First-principles data

Q: What does revPBE give for Ge1 Ni3 Si3 W1 (space group Pm) (remark: doubtful: it includes the strain energy of another functional's geometry)?
A: The E_f is -0.21 eV atom⁻¹.

Q: What does GGA-PBEsol give for Ag1 F8 Fe1 Rb4 (space group C2/m) (remark: not the ground state)?
A: The E_f is -2.32 eV atom⁻¹.